Computed values

CaSnTe2 [Fd-3m, cubic], (210) face by r2SCAN+rVV10 -> surface energy γ 0.48 J/m2